PBE0-D3(BJ)//ωB97X-D3(BJ) gives the GeF₂(OH) + OH dissociation channel of the isolated GeF₂(OH)₂ molecule (remark: not checked against measurements) a BDE(0 K) of 4.26 eV. r²SCAN+rVV10 gives the band of the antisymmetric deformation of CH3 bonded to Si (6 modes per cell) at the reacting site after the step Si-H* + SiMe3(NMe2) → Si-SiMe3* + HNMe2 on 4H-SiC(0001) with each surface Si atom singly terminated by hydrogen (cell area 1.0 nm²) (remark: the product may have lower forms) an intensity-weighted ⟨ν̃_harm⟩ of 1446 cm^-1 and a harmonic wavenumber after deuteration (H → D) of 1044 cm^-1. r²SCAN+rVV10//rev-vdW-DF2 predicts that FeB-type TiB (remark: not checked against measurements) has a Gibbs energy of formation, harmonic approximation, 200 °C of -0.905 eV/atom, a Gibbs energy of formation, harmonic approximation, 300 °C of -0.901 eV/atom and a Gibbs energy of formation, harmonic approximation, 400 °C of -0.897 eV/atom. harmonic transition-state theory on rev-vdW-DF2 predicts that the MoSi₂(101̄1) surface reaction SiI₂N(CH₃)₂* → SiIN(CH₃)₂* + I* (hexagonal crystal structure, Si-terminated slab) (remark: this method missed its lab check on barriers; the surface itself rearranges) has a log10 of the site-normalized backward rate constant in s⁻¹ at unit coverages, 300 °C of 4.3.